Formula; Symmetry; Functional; Result
C15H16O3S; Pc, no. 7; r2SCAN+rVV10; "NN C–H separation 1.08 Å; NN C–O separation 1.36 Å; NN C–C separation 1.38 Å; NN O–S separation 1.50 Å"
Li2PbNpBr8; P-1; r2SCAN+rVV10; "NN Li–Br separation 2.49 Å; NN Np–Br separation 2.73 Å; NN Pb–Br separation 2.97 Å"
Co2NiPdAl4; R-3m, no. 166; r2SCAN; "NN Co–Al separation 2.46 Å; NN Ni–Al separation 2.46 Å; NN Pd–Al separation 2.55 Å"
NaCuSe2; Pnnm, no. 58; r2SCAN; "NN Cu–Se separation 2.34 Å; NN Na–Se separation 2.97 Å"
Ba2CaFeV2F14; C2/c, no. 15; r2SCAN+U; "NN V–F separation 1.90 Å; NN Fe–F separation 1.97 Å; NN Ca–F separation 2.24 Å; NN Ba–F separation 2.66 Å"
Fe5Co3; Imm2; r2SCAN; "NN Co–Co separation 2.44 Å; NN Fe–Co separation 2.44 Å; NN Fe–Fe separation 2.45 Å"
La6TeBr8; R-3, no. 148; r2SCAN+rVV10; "NN La–Br separation 2.99 Å; NN La–Te separation 3.12 Å"
AgNiTe4; P2/m, no. 10; r2SCAN+rVV10; "NN Ni–Te separation 2.57 Å; NN Ag–Te separation 2.81 Å"